Computed values

Crystal	Symmetry	Case	Functional	Remark	Substitution energy [eV]
AlCoRuTa	F-43m, cubic	silicon incorporated on the aluminum sublattice (SiAl), 1-in-8 replacement	r2SCAN meta-GGA	-	0.37
InGa4P4As	Imm2	Ge substituting for Ga (site 3 of 4), 1 in 12	r2SCAN meta-GGA	-	1.85
C40 tungsten disilicide	-	gold incorporated on the tungsten sublattice (AuW), 1-in-9 replacement	HSE06 hybrid DFT	doubtful: it includes the strain energy of another functional's geometry	4.66
beta-strontium disilicide	I4_1/amd, tetragonal	zirconium incorporated on the strontium sublattice (ZrSr), 1-in-10 replacement	PET-OMat-S (machine-learned potential)	-	0.99
Ge6Ru7Sc4	Im-3m, cubic	silicon incorporated on the germanium sublattice (SiGe), 1-in-12 replacement	HSE06 hybrid DFT	doubtful: it includes the strain energy of another functional's geometry	-0.40
CuAlSTe	I212121	Cd substituting for Al, 1 in 8	r2SCAN meta-GGA	-	1.04
chalcopyrite copper aluminum ditelluride	-	rhodium incorporated on the aluminum sublattice (RhAl), 1-in-8 replacement	GAM	doubtful	0.40
PdSiZr	Pnma, orthorhombic	zinc incorporated on the palladium sublattice (ZnPd), 1-in-8 replacement	PET-OMat-S (machine-learned potential)	-	1.27
WP2	Cmc21	Sn substituting for P (4-fold site), 1 in 24	DFT-LDA	doubtful: it includes the strain energy of another functional's geometry	2.21
Ba2Ga4PtZn3	P-4m2, tetragonal	silver incorporated on the platinum sublattice (AgPt), 1-in-4 replacement	HSE06 hybrid DFT	-	1.38
GaLa3MnSe7	P6_3, hexagonal	chlorine incorporated on the selenium sublattice (ClSe) (site 2 of 3), 1-in-28 replacement	HSE06 hybrid DFT	not the ground state	0.73
Cs2CdS2	Ibam	Cu substituting for Cd, 1 in 6	r2SCAN+D4	doubtful: it includes the strain energy of another functional's geometry	1.76